compound, case, method, remark, Hf 4f chemical shift from the average binding energy in the bulk-like region of the amorphous HfO2 in the absence of the defect [eV]
a-HfO2-coated WS2 monolayer, Hf atom (bonded to 5 O at 1.97 to 2.11 Å; 3.2 Å from the defect's centre; 2.1 Å into the amorphous HfO2 from the interface) at an O dangling bond (backed by one Hf) (charge +1; 2.5 Å into the amorphous HfO2 from the interface) in a stack, r2SCAN ΔSCF on HSE06+D3(BJ) geometries, atoms' shifts narrowly missed their lab check; one small model of the interface; atoms move off their sites; the frozen core made Hf's shifts 21% too large in test molecules, -0.13
HfO2/SiO2 on Si(110), Hf atom (bonded to 6 O at 1.96 to 2.16 Å; 5.5 Å from the defect's centre; 1.4 Å into the amorphous HfO2 from the SiO2/HfO2 interface nearest the channel's lower face) at interstitial H (charge +1; 1.5 Å into the amorphous SiO2 from the Si/SiO2 interface at the channel's lower face) in a stack, HSE06 ΔSCF, atoms' shifts narrowly missed their lab check; one small model of the interface; a final state kept from drawing electrons into an empty level; the frozen core made Hf's shifts 21% too large in test molecules, 0.16